Q: What does r2SCAN+rVV10 give for a shorted capacitor of tetragonal (P4mm) BaTiO3 (001) between Pt(001) electrodes (17 cation planes thick, ending in BaO, at -3% biaxial strain, fcc Pt strained to fit the film, abrupt single-domain model, at the interface that the polarization points away from) (remark: not checked against measurements)?
A: The areal density of contacts from the film's O to the electrode's Pt is 6.8 per nm², the shortest length of contacts from the film's O to the electrode's Pt is 2.04 Å, the mean length of contacts from the film's O to the electrode's Pt is 2.04 Å, the areal density of contacts from the film's Ba to the electrode's Pt is 33.8 per nm², the shortest length of contacts from the film's Ba to the electrode's Pt is 2.99 Å and the mean length of contacts from the film's Ba to the electrode's Pt is 3.59 Å.